When a neutral Ga atom on Ge's site in H-terminated Ge(110) (1.36 nm² cell) is calculated with r²SCAN+rVV10, the mean Ga–host bond length with Ga in the top atomic layer is 2.45 Å, the mean Ga–host bond distance with Ga in the 2nd atomic layer is 2.44 Å, the bond length averaged over all bonds from a third-atomic-layer Ga atom to the host lattice is 2.42 Å, the fourth-layer mean Ga–host bond length is 2.42 Å, the mean distance from gallium in the sixth atomic layer to its bonded host neighbours is 2.42 Å and the average length of the Ga–host bonds at a top-layer site lacking its H is 2.40 Å.